With HSE06-D3(BJ)//r2SCAN+rVV10, we obtain for the reaction SiH3* → SiH2* + H* (further dissociation; following SiH3(NiPr2) → SiH3* + NiPr2*; the grafted Si is bonded to one O of the surface) on bare Al2O3(0001) (α phase) (1.37 nm² cell) (remark: not checked against measurements) a net energy change on reaction, ΔE of -0.45 eV and a reaction energy into the product at the optimal site identified of -0.97 eV.
Calculations on the etch step (*Ge)GeH(OH)2 → *GeH + Ge(OH)2(g) (Ge(OH)2 leaving) on hydrogen-terminated germanium (111) with one Ge-H bond per top-layer atom (1.25 nm² cell) with RPBE//r2SCAN+rVV10 (remark: not checked against measurements) yield a ΔE to the adsorbed products, before desorption of 0.26 eV.
With RPBE//rev-vdW-DF2, we obtain for formation of cyclo[C(O)CH2CH2CHCHCH2CH2CH]* and H* from cyclo[CH(O)CH2CH2CHCHCH2CH2CH]* on the Pt(111) facet (remark: not checked against measurements) a reaction energy for separately adsorbed reactants and products of -0.94 eV.
Calculations on the etch step (*Ge)SiCl3 + *Ge-Cl → *Ge + *Ge + SiCl4(g) (SiCl4 leaving, with a neighbour's Cl; once the site has reacted with 2 Cl2) on (2×1) Si0.5Ge0.5(100) with one chlorine atom chemisorbed on each atom of the surface dimers (at the Si that starts bonded to Cl at 2.07, Cl at 2.07, Cl at 2.08, Cl at 2.68 and Ge at 2.55 Å, whose 2.55 Å bond breaks, 1.22 nm² cell) with RPBE//r2SCAN+rVV10 (remark: not checked against measurements; includes the strain of a crowded layer; may include the relief of strain in an etched pit; one random arrangement of the alloy) yield a ΔE to the adsorbed products, before desorption of -3.88 eV.
With RPBE//rev-vdW-DF2, we obtain for the reaction CCCHO* → HCO* + C2* on Ir(100) (remark: not checked against measurements) a reaction energy for separately adsorbed reactants and products of 0.12 eV.
Calculations on the etch step (*Si)(*SiH)2Si• + F2(g) → (*Si)(*SiH)2SiF + F(g) (the dangling bond taking F from F2) on Si(110), with one H on each top Si atom (1.25 nm² cell) with HSE06-D3(BJ)//r2SCAN+rVV10 with a ωB97M-V cluster correction (remark: not checked against measurements; other bonds change too) yield an E(separated products) − E(separated reactants) of -4.32 eV, a reaction energy before product desorption (relative to isolated reactants) of -7.92 eV and a desorption energy E_des of the volatile product of 3.60 eV.
With optB88-vdW//rev-vdW-DF2, we obtain for the bond-breaking step Al(CH3)3Cl* → Al(CH3)2Cl* + CH3* on the Al/Cu-terminated (101) slab of θ-CuAl2 (remark: this method puts whole depositions too far uphill) a reaction energy for separately adsorbed reactants and products of -0.69 eV.
Calculations on the reaction HfCpNCl* → HfCpN* + Cl* on Hf/N-terminated HfN(100) with optB88-vdW//rev-vdW-DF2 (remark: this method puts whole depositions too far uphill) yield a reaction energy for separately adsorbed reactants and products of 0.31 eV.
With PBE0-D3(BJ) on r2SCAN+rVV10 geometries, we obtain for the reaction Ta-N + HCl → Ta-Cl + H-N of one molecule with one Ta-N bond in amorphous Ta3N5 (at one 2.06 Å bond picked as typical, with the attacked Ta bonded to 5 N, and the leaving N to 4 Ta at angles of 100°, 112° and 134° to the bond) (remark: the same calculation in r2SCAN+rVV10 missed its lab check on reaction energies; a learned potential made the glass; other bonds change too; the search is unsure in glasses with a metal; the molecule splits at another bond first; the attacked bond doesn't fully break) an overall reaction energy from the free gas molecule and guest-free glass to the product (negative if downhill) of 1.57 eV.
With rev-vdW-DF2, we obtain for hydrogen loss from adsorbed CH3CCH (CH3CCH* → CH2CCH* + H*) on the Si/Ti-terminated C54-TiSi2(131) slab with bulk axes a < b < c (remark: not checked against measurements) a reaction energy for separately adsorbed reactants and products of 0.16 eV.
Calculations on the reaction Al(CH3)2Cl2* → Al(CH3)Cl2* + CH3* on Al-terminated D023-ZrAl3(110) with RPBE//rev-vdW-DF2 (remark: this method puts whole depositions too far uphill) yield a reaction energy for separately adsorbed reactants and products of -0.28 eV.
With rev-vdW-DF2, we obtain for the reaction CH2C(CH2)NC* → CH2CCH2* + CN* on Ni-terminated δ-Ni2Si(100) (axes b < a < c) precovered with 7.6 Si per nm² (1.05 nm² cell) (remark: not checked against measurements) a reaction energy for separately adsorbed reactants and products of 0.16 eV.
With optB88-vdW//rev-vdW-DF2, we obtain for *AlHI2 → *AlI2 + *H on NiAl(100) (Al-terminated) (remark: this method puts whole depositions too far uphill; an adsorbate has partly split) a reaction energy for separately adsorbed reactants and products of -0.11 eV.
Calculations on the reaction Si2H6* → 2 SiH3* on Ru/Si-terminated CsCl-type RuSi(110) precovered with 14.4 Si per nm² (0.97 nm² cell) with RPBE//rev-vdW-DF2 (remark: not checked against measurements; the surface itself rearranges) yield a reaction energy for separately adsorbed reactants and products of -0.74 eV.
Calculations on Si2H6 decomposition (Si2H6* → 2 SiH3*) on Ni/Si-terminated NiSi(111) predosed with 8.6 CO per nm² (1.16 nm² cell) with r2SCAN+rVV10//rev-vdW-DF2 (remark: not checked against measurements; the surface itself rearranges; the layer rearranges into a higher form than its reference, and a lower one may exist) yield a reaction energy for separately adsorbed reactants and products of -0.53 eV.
With optB88-vdW//rev-vdW-DF2, we obtain for the reaction CH3CH2OH* → CH3CH2O* + H* on Ru(0001) precovered with 1.3 hfac per nm² (1.59 nm² cell, hfac: hexafluoroacetylacetonate) (remark: not checked against measurements) a reaction energy for separately adsorbed reactants and products of -0.37 eV.